Simulation summary

compound	symmetry	method	volume [Å³ per atom]
CsClF	I4/mmm	HSE06 hybrid DFT	29.7
YFeF₆	Fm3̄m, No. 225	PET-OMat-S (machine-learned potential)	17.7
ordered Hf₀.₅Ti₂.₅Si₂	P4/m, No. 83	PET-MAD-S 1.6 (machine-learned potential)	15.7
Sc2AlSe	R-3m	DFT (PBEsol)	20.5
Al4Si2SeS	I-4	HSE12	22.3
ordered Hf₀.₅Ti₃.₅Mo₃	Pm, No. 6	DFT (PBEsol)	15.9
YScTe	P4/nmm, No. 129	PET-OMat-S (machine-learned potential)	25.2
BeZnGe₂N₄	Ama2, No. 40	DFT (PBEsol)	10.3